Computed values

LiMn2F9 [P321] was studied in HSE06, where its mean atomic volume equals 12.6 Å^3/atom. Within r2SCAN, Ta3Te [C2/m] is found to have a total magnetic moment per atom of 0.00 μ_B/atom. Within r²SCAN+rVV10, NiCu4P3 [Cc] (NSP calculation) is found to have an E_form of -0.12 eV/atom. Mg3O2Se [Cmcm] was studied in r²SCAN+rVV10, where its total magnetic moment per atom equals 0.00 μ_B/atom. Within r2SCAN, Mg2Cr5C3 [P21/m] (remark: the magnetic order is undecided) is found to have a largest local moment of 2.34 Bohr magnetons. Within r2SCAN, Mg2Fe6Ni6As7 [P-6] is found to have a density of 7.28 g/cm^3, an energy relative to the most stable decomposition products of 112 meV per atom, an atomisation energy per atom of 3.97 eV/atom and an electronic DOS g(EF) of 0.48 per eV per atom. Within r2SCAN, Hf2CdB3 [P-3m1] is found to have a computed Eg of 0.00 eV. Within r2SCAN, La13Gd3O23 [P3m1] is found to have an E_form of -3.60 eV/atom. Within r2SCAN, the (111) TiTaMn6 surface [Fm-3m] is found to have a γ_surf of 1.86 J m-2. Within r2SCAN, SrInAlO4 [Pnma] is found to have a mean atomic volume of 11.7 Å^3/atom. Within r2SCAN, NiIr2Cu [P4mm] is found to have a bulk modulus B0 of 250 GPa. WSbO5 [Pc] was studied in r²SCAN+rVV10, where its mean atomic volume equals 12.5 Å^3/atom. Within r2SCAN, FeRu [Pm-3m] (no spin) is found to have an E_form of 0.81 eV/atom. NiIn4C2 [P-3] was studied in r2SCAN, where its E_form equals -0.04 eV/atom. YbBeF4 [Pnna] was studied in HSE06, where its computed smallest direct band-gap energy Eg,dir equals 3.11 eV, its density equals 5.79 g/cm^3 and its energy relative to the most stable decomposition products equals 13 meV per atom. Ag3VS4 [P-43m] was studied in r2SCAN, where its high-frequency dielectric constant ε∞ (r2SCAN) equals 5.29. Within r2SCAN, the (112) Zr2IrPd5 surface [P4/mmm] is found to have a γ_surf of 1.99 J m-2. Within r2SCAN, Ga2C [P2/m] is found to have an E_form of 0.06 eV/atom. CeYPaO6 [Imm2] was studied in r2SCAN, where its mean atomic volume equals 13.1 Å^3/atom. Ti5Ge [Cmcm] was studied in r2SCAN, where its density equals 5.11 g/cm^3, its energy relative to the most stable decomposition products equals 71 meV per atom, its atomisation energy per atom equals 4.81 eV/atom and its electronic DOS g(EF) equals 0.83 per eV per atom. Sc2HfN [C2/m] was studied in r2SCAN, where its E_form equals -1.08 eV/atom. Within the RPA on two polymorphs, ZnO [F-43m] is found to have a change in the energy above the starting phase on going from DFT to RPA of 0.0 meV per atom, a ΔE_RPA relative to the initial structure of 0.0 meV per atom and an extra stabilisation relative to the starting phase due to the random phase approximation of 0.0 meV per atom. Lu2ZrO5 [P2_1/c] was studied in r2SCAN, where its E_form equals -3.80 eV/atom. Within r2SCAN, Hf2GeO6 [P-1] is found to have a density of 8.85 g/cm^3, an energy relative to the most stable decomposition products of 38 meV per atom and an atomisation energy per atom of 6.85 eV/atom. Within r²SCANh, Li21Mg6Mn5N20 [P1] is found to have a mean atomic volume of 10.0 Å^3/atom. Within r²SCAN+rVV10, CdSnAs [P6_3mc] is found to have a density of 5.92 g/cm^3, an energy relative to the most stable decomposition products of 32 meV per atom, an atomisation energy per atom of 2.71 eV/atom and an electronic DOS g(EF) of 0.05 per eV per atom. Within r2SCAN, Ca4C3 [C2/m] is found to have a mean atomic volume of 22.3 Å^3/atom. Ti3VRu8Ge4 [Pm-3m] was studied in r2SCAN, where its E_form equals -0.68 eV/atom. Cu3Si4CO12F2 [P-1] was studied in r²SCAN+U+rVV10 (remark: the magnetic order is undecided), where its largest local moment equals 0.76 Bohr magnetons, its saturation magnetic polarisation Js equals 0.13 T and its energy of the lowest non-ferromagnetic order relative to the ferromagnetic state equals 0.0 meV per magnetic atom. Hf2S5 [Cmcm] was studied in r²SCAN+rVV10, where its E_form equals -1.50 eV/atom. Within r2SCAN, Zn3AlCrN4 [P1] is found to have a density of 5.24 g/cm^3, an energy relative to the most stable decomposition products of 75 meV per atom, an atomisation energy per atom of 3.92 eV/atom and an electronic DOS g(EF) of 0.06 per eV per atom. Within r2SCAN, MnGeO4 [I4_1md] is found to have a mean atomic volume of 9.3 Å^3/atom.